First-principles data

| Compound | Symmetry | Case | Theory | Remark | Result |
|---|---|---|---|---|---|
| Co | Fm-3m, no. 225 | interstitial-interstitial H–O complex, supercell: 108 sites, separation: 5.00 Å, shared host neighbors: none, Co neighbors: 6 for H, 6 for O | PBEsol on rescaled r2SCAN geometries | not checked against measurements | E_bind (> 0 attractive, < 0 repulsive) -0.010 eV |
| Mo | Im-3m, no. 229 | substitutional-interstitial Cl-H pair (Cl on the Mo site), supercell of 108 sites, d_pair = 2.89 Å, no host neighbors in common, CN(H–Mo) = 4 | r2SCAN | not checked against measurements | E_bind (> 0 attractive, < 0 repulsive) 0.340 eV |
| one F atom on free-standing monolayer 1H-MoS2 with a double S vacancy spanning both faces at minimum separation | - | - | RPBE-D3(0) on r2SCAN+rVV10 geometries | barely checked against measurements | adsorption energy at the most favorable site (isolated-atom reference, positive if exothermic) 4.12 eV; energy relative to ½ F2, at its deepest site -3.14 eV; ΔE vs a pristine-sheet adatom (deepest site) -2.68 eV |
| Ru | P63/mmc, no. 194 | interstitial-interstitial B–C complex, pair at 2.74 Å in a cell of 96 lattice sites, bridged by 2 host atoms, 6 Ru in the first shell of B, 6 in that of C | PBEsol on rescaled r2SCAN geometries | not checked against measurements; may not be converged with the cell's size | E_bind (> 0 attractive, < 0 repulsive) -0.217 eV |
| AlRu | Pm-3m, no. 221 | interstitial-interstitial C–H complex, CsCl prototype, 108-site supercell, pair distance 3.38 Å, 1 common host neighbour, C coordinated by 2 Al and 4 Ru, H by 2 Ru and 2 Al | RPBE on rescaled r2SCAN geometries | not checked against measurements | E_bind (> 0 attractive, < 0 repulsive) -0.018 eV |
| Cu | Fm-3m | Ir-H pair (Ir on Cu's site and interstitial H), 108-site supercell, 1.69 Å apart, sharing 3 host neighbours, H beside 3 Cu | RPBE on rescaled r2SCAN geometries | not checked against measurements | E_bind (> 0 attractive, < 0 repulsive) 0.005 eV |
| one Zr atom on a free-standing pristine PtSe2 monolayer with the octahedral 1T structure | - | - | rev-vdW-DF2 on r2SCAN+rVV10 geometries | the same calculation in r2SCAN+rVV10 missed its lab check; at its deepest site the atom has taken the place of one Pt, which it pushed off | adsorption energy at the most stable site, relative to the isolated atom (positive = bound) 7.48 eV |
| AlNi | Pm-3m, no. 221 | Mn_Al–C_Ni pair with C off-center, CsCl structure, supercell of 108 lattice sites, interatomic distance 3.78 Å, site-to-site distance 4.75 Å, 1 shared host neighbour(s), C bonded to 1 Ni and 4 Al | RPBE on rescaled r2SCAN geometries | not checked against measurements; the lone C has another site of nearly the same energy; may include binding to the vacancy beside C | E_bind (> 0 attractive, < 0 repulsive) -0.001 eV |